Computed values

We ran PET-OMat-S (machine-learned potential) on LiSc (P4mm, No. 99) and found that its total energy minus that of the P4/nmm configuration in which 17% of pairs are unlike is 49.62 meV atom⁻¹.